[DFT-HSE06] baddeleyite (zirconia), Ca-H pair (Ca_Zr–H_i) (remark: the host may rearrange around Ca_Zr–H_i(+1); the host may rearrange around Ca_Zr(0)): binding energy (positive if they attract) (Fermi level at the host's own trapped hole's level) = 0.44 eV
[DFT-r2SCAN] magnesium pyrosulfate [P-1, #2], (010) slab, outermost layer a half-occupied layer of Mg, subsurface O: surface energy = 0.50 J/m2
[r²SCAN+rVV10 with HSE06 band edges] AgTe2Y [P-421m, #113], Zr-on-Y substitution, optimal growth conditions for forming the defect: formation energy with Fermi level in mid gap = 0.95 eV
[r²SCAN+rVV10] DyTe2Tl [R-3m, #166], (10-14) slab, outermost layer Te, subsurface TlDy: surface energy = 0.43 J/m2
[r²SCAN+rVV10] ordered Hg0.5Zn0.5Te [Pmc21, #26], (010) slab, outermost layer HgTe, subsurface Zn, from the bulk band edges: electron affinity = 4.55 eV
[DFT-r2SCAN] AgAlGeO4 [I-4, #82], (100) slab, outermost layer a half-occupied layer of O, subsurface O: outer atoms move out from slab middle (O) = -0.05 Å
[DFT-HSE06] zirconium silicate [I41/amd, #141], Y-vacancy pair (Y_Zr–V_O): metastable transition level above valence band (+1/0) = 3.95 eV, metastable transition level below conduction band (+1/0) = 2.50 eV, metastable transition level above valence band (0/-1) = 3.39 eV, metastable transition level below conduction band (0/-1) = 3.07 eV
[DD-RSH-CAM] O8PbSe2U [Pmc21, #26], Nb-on-U substitution: transition level above valence band (+2/+1) = 1.41 eV, transition level below conduction band (+2/+1) = 3.97 eV, transition level above valence band (+1/0) = 1.86 eV, transition level below conduction band (+1/0) = 3.52 eV, transition level above valence band (0/-1) = 2.02 eV, transition level below conduction band (0/-1) = 3.35 eV